{"compound": "Ruddlesden–Popper (RP) compound Ba3Ti2O7", "system": "(001)-oriented film under -2% biaxial strain, space group I4/mmm", "method": "r2SCAN+rVV10", "remark": "not checked against measurements", "O weight at the valence band maximum (VBM)": 0.97, "proportion of the conduction band edge derived from titanium states": 0.96}
{"compound": "the reaction MoF6* → MoF5* + F* on Mo(110)", "method": "RPBE//rev-vdW-DF2", "remark": "an adsorbed state has a lower form, perhaps behind a barrier; the saddle is mainly another motion than the bond's breaking", "E_a from the adsorbed reactant [eV]": 0.30}
{"compound": "A-type La2O3", "system": "Rh at the La position", "method": "DD-RSH-CAM", "FWHM at room temperature of the luminescence from electron capture by a centre of charge 0 [eV]": 0.67}
{"compound": "polar orthorhombic (Pca21) HfO2 with Ti on 12.5% of the cation sites", "system": "(111) film at +2% biaxial strain, one quasi-random Hf28Ti4O64 cell", "method": "r2SCAN", "remark": "not checked against measurements", "calculated bandgap (counting any defect levels) [eV]": 3.48}
{"compound": "amorphous InGaZnO4 of low density (4.75 g/cm³)", "system": "H on metal at an O vacancy holding two H (charge 0)", "method": "HSE06 on r2SCAN geometries", "remark": "such values missed their lab check, which had only other elements; a learned potential made the glass", "absolute ²H quadrupole coupling constant C_Q, averaged over 16 sites [MHz]": 0.063, "smallest ²H NMR quadrupolar coupling magnitude C_Q in a set of 16 sites [MHz]": 0.031, "largest absolute ²H quadrupole coupling constant C_Q among 16 sites [MHz]": 0.097, "1σ scatter of absolute ²H C_Q values over 16 sites [MHz]": 0.019, "size of the quadrupole coupling C_Q of ²H (mean over the 3 sites where it's bonded to 1 Ga and 1 Zn) [MHz]": 0.078, "size of the quadrupole coupling C_Q of ²H (mean over the 3 sites where it's bonded to 1 In and 1 Zn) [MHz]": 0.057}
{"compound": "gas-phase reaction Al(acac)I2 → Al(CH3)I2 + CH3C(O)CHCO", "system": "acac: acetylacetonate", "method": "transition-state theory on r2SCAN-D4//PBE0-D3(BJ) with Lindemann falloff", "remark": "the same calculation in ωB97M-V missed its lab check on main-group rates; the saddle lies below the separated products; a bond opens before this saddle, over an unknown barrier", "log₁₀ k_ub (s⁻¹), upper bound at T = 300 °C and p(N2) = 100 Pa": -10.8}
{"compound": "gas-phase silyl group transfer between WCl5 and Si2H6 producing W(SiH3)Cl4 and SiH3Cl", "method": "PBE0-D3(BJ)//ωB97X-D3(BJ)", "remark": "not checked against measurements; strong spin-orbit coupling is left out", "ΔH_r(T = 298 K) [kJ/mol]": -12.4}
{"compound": "monoclinic P21/c Hf0.5Zr0.5O2 doped with 3.12% Si on the cation sites", "system": "unstressed, disorder represented by a single Zr16Hf15SiO64 quasirandom cell", "method": "r2SCAN+rVV10", "effective coordination number of O": 3.3, "mean bond length of oxygen atoms [Å]": 2.110}
{"compound": "In1 Sb1", "system": "O at an interstitial site", "method": "r2SCAN+rVV10 with HSE06 band edges", "remark": "a further charge may be stable; a lower state may be missing; this method missed its lab check", "only stable charge state q [e]": 0.00}
{"compound": "elementary step CNH2* + * → CNH* + H* on Ru(10-11)", "method": "RPBE//rev-vdW-DF2", "E_a from the adsorbed reactant [eV]": 1.27}
{"compound": "gaseous YCl(OiPr)", "system": "name: chloro(isopropoxo)yttrium", "method": "ωB97M-V//ωB97X-D3(BJ)", "remark": "not checked against measurements", "EA (adiabatic) [eV]": 1.13}
{"compound": "amorphous multicomponent oxide with In, Ga and Zn cations in a mole ratio of 2:1:1", "system": "O atom (neighbours Zn at 1.95 Å (which has 4 O), Zn at 2.01 Å (4 O), In at 2.04 Å (4 O), Zn at 2.34 Å (5 O); 3.06 Å from the defect) at an O vacancy (charge 0; the missing O was bonded to 3 In and 1 Zn; nearest metals Zn at 1.7 Å, In at 2.1 Å, In at 2.1 Å, In at 2.6 Å and In at 3.5 Å), 1 eV line broadening, absolute energy scale set by the measured peak of ZnO", "method": "r2SCAN with half a core hole", "remark": "such values missed their lab check; a learned potential made the glass", "E_onset (O K-edge, σ = 0.25 Mb) [eV]": 531.20, "O K-edge XAS intensity-weighted average energy (IWAE, 528–548 eV) [eV]": 538.43, "energy position of peak 1 of 3 in the O K-edge X-ray absorption near-edge structure [eV]": 534.6, "hν at the 2nd of 3 O K-edge absorption maxima [eV]": 537.3, "O K-edge XANES peak position (peak 3 of 3) [eV]": 539.9}
{"compound": "gas-phase negative ion formation via e⁻ + RhCl(CO) → Rh(CO)⁻ + Cl", "method": "CCSD(T)//ωB97X-D3(BJ)", "remark": "not checked against measurements; a ground state's spin is unsure", "0 K thermochemical threshold energy [eV]": 1.82}
{"compound": "amorphous multicomponent oxide with In, Ga and Zn cations in a mole ratio of 5:1:3", "system": "Ga atom (bonded to 4 O at 1.82 to 1.88 Å) (the higher in coupling of 2 such), pristine, quenched model 1", "method": "r2SCAN with semicore states", "remark": "such values missed their lab check; a learned potential made the glass", "nuclear quadrupole coupling constant C_Q of ⁷¹Ga [MHz]": 14.5}
{"compound": "Cu(331) surface", "space_group": "Fm-3m", "system": "unreconstructed (111) vicinal", "method": "r2SCAN+rVV10 on rescaled PBEsol geometries", "remark": "not checked against measurements", "surface energy per unit area [J/m²]": 2.07, "observed": "Cu (fcc, Fm-3m): mean surface energy = 1.7 J/m²"}
{"compound": "4H-SiC", "system": "defect pair of a C-on-Si antisite defect and P at the Si position, 4H polytype, charge +1, C1 symmetry, atom: the defect's C, with 4 C as neighbours", "method": "r2SCAN", "on-site IFC along the stiffest principal axis (rest of the lattice fixed) [eV/Å²]": 21.7, "middle eigenvalue of the on-site force-constant matrix with all other atoms held fixed [eV/Å²]": 21.5, "minimum principal value of the onsite force-constant tensor Φ_ii (all other atoms clamped) [eV/Å²]": 19.1}